compound & space group & case & functional & result \\
\hline
MnNi & Imma, no. 74 & - & DFT (r2SCAN) & ρ 7.63 g/cm3; ΔE vs. competing phases 34 meV per atom; atomization energy per atom 4.20 eV per atom; N(E_F) 0.36 per eV per atom \\
Ta6C5Te & P-3m1, no. 164 & - & DFT (r2SCAN) & ρ 13.98 g/cm3; atomization energy per atom 7.90 eV per atom; N(E_F) 0.276 per eV per atom \\
Y2Pt & Pnma & - & DFT (r2SCAN) & volume 25.2 Å3/atom \\
LiY(CN2)2 & Pbcn, no. 60 & - & r2SCAN+rVV10 & ρ 2.86 g/cm3; ΔE vs. competing phases 20 meV per atom; atomization energy per atom 5.97 eV per atom \\
Bi2Te3 (bismuth telluride) & P6_3mc, no. 186 & (10-10) facet & r2SCAN+D4 & surface formation energy 0.47 J/m^2 \\
ordered HfSe0.5S1.5 & P-3m1, no. 164 & - & r2SCAN+rVV10 & ρ 6.37 g/cm3; ΔE vs. competing phases 3 meV per atom; atomization energy per atom 5.97 eV per atom \\
Sc7ZrV7O29(CO3) & Cm, no. 8 & - & hybrid DFT (HSE06) & volume 11.6 Å3/atom \\
ThMgAl44Si14 & P4/m, no. 83 & - & DFT-PBEsol & ρ 3.15 g/cm3; ΔE vs. competing phases 104 meV per atom; N(E_F) 0.41 per eV per atom \\